With r²SCAN, we obtain for an O atom (bonded to 1 In, 1 Ga and 1 Zn; 3.19 Å from the defect) at an O vacancy holding one H (charge -1; as H on metal; the missing O was bonded to 3 In; nearest metals In at 1.9 Å, In at 1.9 Å, In at 2.0 Å, Zn at 2.9 Å and Ga at 3.5 Å) in amorphous phase of InGaZnO₄ (3 K/ps quench) (remark: not checked against measurements; a learned potential made the glass; metals trap two of the electrons, and in HSE06 such forms are almost never as stable as charge +1; includes a lasting rearrangement of the glass; without the cell's charged background, about 0.2 eV higher per unit of positive charge; with the core hole its sign may differ) an initial-state ΔBE(O 1s) vs. the O mean in the defect-free film of -0.27 eV and an initial-state ΔBE(O 1s) vs. the same atom without the defect of 0.09 eV.

Calculations on a surface O atom (bonded to Si, and to Si of the adsorbate; 0.4 Å below the adsorbate-free surface's top heavy atom) beside the adsorbed product of the step O-H* + SiH2I2 → O-SiH2I* + HI on a-SiO₂ functionalized with OH at 4.1 groups/nm² (coverage 0.69 × 10¹⁴ cm⁻²) with HSE06 ΔSCF on r2SCAN+rVV10 geometries (remark: its lab check passed, but had no case like this; one small patch, and a learned potential made the glass; the surface is metastable, as it has a lower form; the product may have lower forms) yield an O 1s BE (vs. E_vac of the adsorbate-free surface, one-point calibration to experiment) of 538.24 eV and an O 1s CLS relative to the substrate component of 0.07 eV.

Calculations on trichloro(cyclopentadienyl)hafnium adsorbed on a full inhibitor layer of (dimethylamino)trimethylsilane (bound by SiMe3(NMe2) + H* → SiC3H9* + C2H7N; 2.5 per nm²) on amorphous HfO₂ with 6.7 OH per 100 Å² of surface (simulation cell cross-section 1.19 nm²) with HSE06-D3(BJ)//r2SCAN+rVV10 (remark: not checked against measurements; one patch of a glass that a learned potential made) yield an E_ads of the molecule (negative = bound) of -0.94 eV.

Calculations on the gas-phase reaction HfCl3(Me-amd) → HfCl3 + Me-amd (Me-amd: N,N'-dimethylacetamidinato) with CCSD(T)//PBE0-D3(BJ) (remark: not checked against measurements; the program warned about an electronic state) yield a bond strength as the dissociation enthalpy at T = 298 K of 518.1 kJ mol⁻¹.

Calculations on a surface Ru atom (bonded to O and 9 Ru, and to Cl of the adsorbate; 1.1 Å below the adsorbate-free surface's top heavy atom; one of 3 alike) beside adsorbed atomic Cl on O-precovered Ru(0001) (0.25 ML, hcp sites, 2×2) (coverage 0.99 × 10¹⁴ cm⁻²) with PBEsol ΔSCF on r2SCAN+rVV10 geometries yield a Ru 3d5/2 binding energy (referenced to the Fermi level, calibrated to one measured line) of 280.21 eV and a Ru 3d5/2 CLS relative to the substrate component of 0.21 eV.

Calculations on a freestanding (001)-oriented brookite (Pbca) TiO₂ film 6 cation layers thick (planes indexed using lattice constants 9.2, 5.4, 5.1 Å, after adsorption of 1 H₂O on each face of the 50 Å² cell) with PBEsol on r2SCAN+rVV10 geometries (remark: not checked against measurements; sensitive to the arrangement of H) yield an absolute vacuum-level difference between the two surfaces of 0.00 eV.

With r²SCAN, we obtain for cleavage through a sheet of interstitial H in the (111) plane of Cu in Fm-3m (9.04 H per nm² or 1 per 2 primitive cells of the plane, neutral cell, cut between atomic planes 2.06 Å apart) (remark: not checked against measurements) a change in rigid work of separation per H atom relative to the pure crystal of -0.60 eV, an ideal cleavage strength (rigid separation) of 17.2 GPa and a peak traction change Δσ_max/σ_max,0 relative to the pure crystal of -22.8 %.

With r2SCAN molecular dynamics, we obtain for one impact of a neutral 25 eV Ar atom on F-terminated Si(100)-(2×1) (one F per dimer atom) (incident along the normal, on a line that passes 1.28 Å from F 1.5 Å above the top and 1.26 Å from Si at the top, slab at 0 K, depths below the host's highest atom, negative above it) (remark: one trajectory, not a mean) an E_kin,slab(t = 1.2 fs) of 0.00 eV, an E_kin,slab(t = 7.1 fs) of 0.00 eV, an E_kin,slab(t = 13.1 fs) of 0.03 eV, an E_kin,slab(t = 19.3 fs) of 0.96 eV, an E_kin,slab(t = 20.6 fs) of 1.55 eV and an E_kin,slab(t = 26.2 fs) of 5.03 eV.